First-principles data

Task: estimate the r2SCAN+rVV10 result for a Li(111) (Im-3m)/NdGa2(0001) (P6/mmm) junction.
Answer: ideal work of separation (W_sep) 2.23 J/m², shortest interatomic distance across the interface 2.60 Å and work function of Li minus that of NdGa2 -1.44 eV

Task: estimate the r2SCAN+rVV10 result for CuZn(110) deposited on polar orthorhombic hafnia-structured ZrO2(210) (remark: this method failed a lab check: a work of adhesion's change between two substrates).
Answer: separation work 1.08 J/m², W_adh (upper limit 2 × metal surface energy) 1.08 J/m² and equilibrium wetting angle θ_eq 109 °

Task: estimate the r2SCAN+rVV10 result for phosphorene/PbBi2Te4 bilayer.
Answer: E_bind 16.51 meV/Å², interlayer distance d 3.479 Å and interface dipole 0.045 eV

Task: estimate the r2SCAN+rVV10 with HSE06 band edges result for Pmc21 AlGaN2(110) [wurtzite (10-10)] on Fd-3m C(100).
Answer: hole barrier from AlGaN2 into C -1.55 eV and electron barrier from C into AlGaN2 -2.46 eV

Q: What does r2SCAN+rVV10 give for P4/nmm BiOI(001) on F-43m GaP(110)?
A: The ideal work of separation (W_sep) is 0.19 J/m², the shortest interatomic distance across the interface is 3.63 Å and the interface dipole is -0.06 eV.

Q: What does r2SCAN+rVV10 with HSE06 band edges give for P-4m2 InGaAs2(001) [zincblende (100)] on I-42d CuAlTe2(001), fit 4 (remark: not checked against measurements)?
A: The hole barrier from InGaAs2 into CuAlTe2 is -0.16 eV and the electron barrier from CuAlTe2 into InGaAs2 is -1.71 eV.

Task: estimate the r2SCAN+rVV10 result for a MoP(10-10) (P-6m2)/La2O3(110) (Ia-3) junction (remark: this method failed a lab check: work of separation).
Answer: ideal work of separation (W_sep) 1.16 J/m²

Q: What does r2SCAN+rVV10 give for a K2PtCl6(100) (Fm-3m)/HfO2(001) (Pbca) junction?
A: The ideal work of separation (W_sep) is 0.35 J/m², the shortest interatomic distance across the interface is 2.53 Å and the interface dipole is -2.06 eV.

Q: What does r2SCAN+rVV10 give for Pt(111) deposited on MoSi2(001) (remark: this method failed its lab check)?
A: The separation work is 4.79 J/m², the W_adh (upper limit 2 × metal surface energy) is 4.20 J/m² and the equilibrium wetting angle θ_eq is 0 °.

Task: estimate the r2SCAN+rVV10 result for a CoSn2(101) (I4/mcm)/W(100) (Pm-3n) junction.
Answer: ideal work of separation (W_sep) 3.42 J/m², shortest interatomic distance across the interface 2.51 Å and work function of CoSn2 minus that of W -0.75 eV

Q: What does r2SCAN+rVV10 give for P63/mmc Ru(0001) on Pm-3m NdHg(111)?
A: The ideal work of separation (W_sep) is 3.05 J/m², the shortest interatomic distance across the interface is 2.51 Å and the work function of Ru minus that of NdHg is 2.50 eV.

Task: estimate the r2SCAN result for GaAs on Ge(001) with P incorporated on Ge sites at the interface (1.55·10¹⁴ at./cm²).
Answer: energy change on moving the impurity from the main interface site to a substitutional site in the germanium interior 0.18 eV, ΔE (substituting for Ge in Ge atomic layer 7, with respect to the main interfacial site) 0.17 eV, energy change on moving the impurity from the main interface site to a substitutional site in the third atomic layer of Ge 0.17 eV, energy at the substitutional site in the second Ge atomic layer relative to the main interface site 0.00 eV and energy with respect to the main interfacial site when replacing Ge in the first atomic layer of germanium 0.47 eV

Task: estimate the r2SCAN with hybrid band edges result for Sr0.8B0.2O1.1 deposited on GaN (remark: a learned potential made the glass).
Answer: valence-band offset ΔE_v (barrier for holes) 0.375 eV

Task: estimate the r2SCAN result for Al0.6Si0.4O1.7 deposited on GaAs (remark: a learned potential made the glass; this method failed its lab check).
Answer: density of the insulating layer 2.423 g cm⁻³ and high-frequency dielectric constant of the insulator 2.313

Task: estimate the r2SCAN+rVV10 result for AlSb(100) (F-43m) deposited on CdSnAs2(100) (I-42d), lattice match 3 (remark: not checked against measurements).
Answer: hole barrier from AlSb into CdSnAs2 0.21 eV and electron barrier from CdSnAs2 into AlSb 1.46 eV

Q: What does HSE06 with spin–orbit coupling give for the Ge–ZnSTe (Te fraction 0.5625) heterointerface, coherently strained to (110)-oriented Ge (remark: this method failed a lab check: barrier for electrons)?
A: The electron barrier from Ge into ZnS0.4375Te0.5625 is 0.389 eV.

Task: estimate the r2SCAN result for AuCu3 on InAlAs2(001).
Answer: specific interface energy γ_i 0.80 J/m²

Task: estimate the r2SCAN result for F as an interstitial at the interface of SiO2 on Si(111), abrupt model (1.95×10¹⁴ per cm²) (remark: another sort of site lies lower; an idealized interface; this method failed its lab check).
Answer: solute segregation energy ΔE_seg referenced to a bulk-like site in Si -1.33 eV

Task: estimate the r2SCAN+rVV10 result for a Ti5Si4(001) (P41212)/SiO2(001) (I-42d) junction.
Answer: shortest interatomic distance across the interface 2.02 Å and interface dipole -2.18 eV

Q: What does r2SCAN+rVV10 give for a Ta2C(10-10) (P-3m1)/AgCd2GaS4(100) (Pmn21) junction (remark: this method failed a lab check: work of separation)?
A: The ideal work of separation (W_sep) is 2.86 J/m².

Task: estimate the r2SCAN with hybrid band edges result for Y0.8B0.2O1.5 deposited on GaN (remark: a learned potential made the glass; this method failed a lab check: barrier for electrons).
Answer: conduction-band offset ΔE_c (Y0.8B0.2O1.5 relative to GaN) 1.708 eV

Q: What does r2SCAN give for B on the shared Ge/Si sublattice at the interface of NiSi0.5Ge0.5(010) with Si0.5Ge0.5(001) (1.62·10¹⁴ at./cm²) (remark: the Fermi level reaches a band edge; an idealized interface; this method failed its lab check)?
A: The electron SBH is 0.60 eV and the Schottky barrier height to p-type material, φ_Bp is 0.00 eV.

Task: estimate the r2SCAN with hybrid band edges result for La0.8Si0.2O1.6 deposited on 1L-WS2 (remark: a learned potential made the glass; this method failed its lab check).
Answer: conduction-band offset ΔE_c (La0.8Si0.2O1.6 relative to WS2) 3.402 eV and valence-band offset ΔE_v (barrier for holes) 0.341 eV

Q: What does r2SCAN give for HfRu on ZnTe(001)?
A: The specific interface energy γ_i is 0.97 J/m².